formula & symmetry & case & theory & remark & result \\
\hline
AlB5P5As & Pm, #6 & neutral point defect V_B (site 5 of 5), 24 atoms per supercell & HSE & - & calculated largest eigenvalue gap in the neighborhood of the Fermi level 0.296 eV; calculated HOMO-LUMO energy gap ΔEHL 0.000 eV \\
Al2TeSe4 & I4/m, #87 & neutral point defect V_Al, 28 atoms per supercell & r²SCAN & - & mean outward displacement of first-shell atoms from the defect site 0.082 angstrom; maximum change in position of a host atom 0.403 angstrom \\
Sc4AgAl3 & Pmmm, #47 & neutral point defect Ag_Al (site 1 of 2), 32 atoms per supercell & r2SCAN+SOC & - & density of states within about 0.4 eV of the Fermi energy 0.664 states/eV per atom \\
NbTeSeI2 & C2/m, #12 & - & LDA & - & electron band mass 0.73 m₀ \\
Li4Pt3Si & R32, #155 & point defect Ge_Si, 1/4 substitution & r²SCAN & - & length of lattice vector a 6.945 angstrom; length of lattice vector c 16.36 angstrom; average distance from the dopant site to its 10 nearest neighbors 2.602 angstrom; volume change per atom 0.882 % \\
GaAl3P3As (11-20) surface & P3m1, #156 & thickness t = 9.7 Å & HSE & - & surface energy γ 0.80 J/m² \\
Cu2NiSnO4 & P2/m, #10 & point defect Co_Cu (site 2 of 2), dopant: Co, 25% & WC & - & net magnetic moment of the simulation cell (spin only) 6.015 μ_B; maximum site-projected spin moment 2.013 μ_B \\
MgTi2O4 & I41/amd, #141 & - & GFN1-xTB (tight binding) & - & density of states within about 0.4 eV of the Fermi energy 1.101 states/eV per atom \\
Be2HgZn3S6 & C2 & (100) surface, 5.6 Å film & HSE & - & ionisation energy 6.74 eV \\
melilite-type Sr2MnSi2O7 & - & neutral point defect Si_Mn, 48-atom simulation cell, with respect to the elemental phases & r2SCAN+rVV10 & doubtful: it includes the strain energy of another functional's geometry & formation energy E_f 2.73 eV \\
HfMnPd14 & P4/mmm, #123 & - & GGA-PBEsol & - & density of states within about 0.4 eV of the Fermi energy 1.069 states/eV per atom; spin polarisation of the electronic states near the Fermi level -0.51 %; maximum site-projected spin moment 3.915 μ_B \\
Na2CdSTe & P3m1 & Hg substituting for Cd, 1 in 9 & r2SCAN+D4 & - & substitution energy E_sub 0.82 eV \\
HfTi3C2N2 & P4mm & (110) surface, 6.5 Å film & HISS & - & calculated band gap 0.00 eV \\
Cs2CdTiO4 & I-4, #82 & - & mBJ & - & calculated band gap 5.05 eV \\
Ta4AuSiC2 (11-20) surface & P-6m2, #187 & thickness t = 6.3 Å & MACE-MPA-0 (machine-learned potential) & - & surface energy γ 2.29 J/m² \\
IrCoPbO6 & P312, #149 & neutral point defect V_O, 27 atoms per supercell & LDA & doubtful: the cells may be in different spin or electronic states, so their differences needn't come from the stated change & net magnetic moment of the simulation cell (spin only) 0.722 μ_B \\
YMn3Ga4O12 & Im-3, #204 & - & r²SCAN & not the ground state & formation energy -2.29 eV atom⁻¹ \\
Ba2TaN3 & C2/c & (001) surface, 6.6 Å film & r2SCAN+SOC & doubtful: it includes the strain energy of another functional's geometry & surface energy γ 0.75 J/m² \\
LaMnAl11 & P-1, #2 & point defect Hg_Al (next to 10 Al), 1/22 substitution & HSE & - & density of states within about 0.4 eV of the Fermi energy 0.360 states/eV per atom \\
6H-barium ruthenate & P63/mmc, #194 & point defect Sn_Ru (site 2 of 2), 1/6 substitution & LDA & - & density of states within about 0.4 eV of the Fermi energy 0.633 states/eV per atom \\
disilicon carbide (Si2C) & I41/amd, #141 & (110) surface, thickness t = 8.0 Å & GGA-PBEsol & - & calculated band gap 0.00 eV \\
Y6NiIn2 & P-62m, #189 & point defect Ta_Y (14-fold site), 1/18 substitution & r²SCAN & - & length of lattice vector a 8.669 angstrom; length of lattice vector c 3.759 angstrom; average distance from the dopant site to its 2 nearest neighbors 2.420 angstrom; volume change per atom -1.922 % \\
La4Y2O9 & Cm, #8 & neutral point defect V_La (site 1 of 4), 30 atoms per supercell & r2SCAN+D3(BJ)-ATM & - & net magnetic moment of the simulation cell (spin only) 3 μ_B; maximum site-projected spin moment 0.685 μ_B \\
VIr5 (100) surface & Cmmm, #65 & thickness t = 7.6 Å & r²SCAN & - & density of states within about 0.2 eV of the Fermi energy 1.070 states/eV per atom \\
In5Ga2AsSb6 & Cm & neutral Sb vacancy (site 1 of 6), 42-atom cell, from the pure elements & optB88-vdW & doubtful: it includes the strain energy of another functional's geometry & formation energy E_f 1.33 eV \\
In2TeS & R3m & - & rVV10 & - & Voigt–Reuss–Hill shear modulus 11.79 GPa; polycrystalline Young's modulus (Hill) 30.82 GPa; second-order elastic constant C11 53.10 GPa; second-order elastic constant C12 19.25 GPa; second-order elastic constant C13 15.04 GPa; second-order elastic constant C33 39.11 GPa \\
TaRuCoGa & F-43m, #216 & neutral point defect V_Ru, 32 atoms per supercell & PBEsol+DMFT & - & long-time d-shell moment in the paramagnet (maximum over sites) 0.609 μ_B; maximum short-time (τ = 0) d-shell moment 1.510 μ_B \\
CrSb3S8 & R-3m, #166 & atomically thin sheet, 2 monolayers & r2SCAN+rVV10 & - & density of states within about 0.2 eV of the Fermi energy 0.268 states/eV per atom; spin polarisation of the electronic states near the Fermi level -3.97 %; maximum site-projected spin moment 2.541 μ_B \\
V5Co8 & R-3m & (10-11) surface, 11.8 Å film & GGA-PBEsol & doubtful & net magnetization 0.23 μB per atom \\
Sc3Mn2IrGe3 & Amm2, #38 & - & r²SCAN & - & length of lattice vector a 3.983 angstrom; b-axis length 11.68 angstrom; length of lattice vector c 6.591 angstrom; mass per unit volume 7.093 g/cm3; mean nearest-neighbour distance 2.634 angstrom; average bond length from Ge to its 9 closest atoms 2.709 angstrom \\
Cu2HgGeTe2S2 & Fmm2, #42 & - & PET-OMat-S (machine-learned potential) & - & formation energy -0.17 eV atom⁻¹ \\
YZnRhGe2 (100) surface & I-4m2, #119 & thickness t = 4.0 Å & r2SCAN+rVV10 & - & density of states within about 0.2 eV of the Fermi energy 0.465 states/eV per atom \\